First-principles data

Formula & System & Functional & Remark & Smallest bond length d(In–As) [Å] & Length of the longest indium–arsenic bond [Å] & Surface–adsorbate In–N bond length [Å] \\
\hline
bare In0.5Ga0.5As(110) & surface In atom (bonded to 3 As, and to N of the adsorbate; 0.4 Å below the adsorbate-free surface's top heavy atom) beside intact adsorbed SiMe3(NMe2), coverage 0.69 per nm² & r²SCAN+rVV10 & the alloy is an ordered stand-in & 2.62 & 2.66 & 2.40 \\